Calculations on a Ga atom (bonded to 4 O; 2.60 Å from the defect) at interstitial H (charge -1; as a hydroxyl; nearest metals Ga at 2.5 Å, Zn at 2.6 Å, Ga at 2.6 Å, In at 2.8 Å and Ga at 3.0 Å) in a-InGaZnO₄ cooled at a rate of 270 × 10¹² K/s with r2SCAN meta-GGA (remark: not checked against measurements; a learned potential made the glass; metals trap two of the electrons, and in HSE06 such forms are almost never as stable as charge +1; includes a lasting rearrangement of the glass; without the cell's charged background, about 0.2 eV higher per unit of positive charge; with the core hole its sign may differ) yield a Ga 1s binding energy shift without final-state effects, relative to the Ga average in the defect-free film of 0.56 eV and a Ga 1s BE shift (initial state only, same atom, defective minus pristine) of 0.33 eV.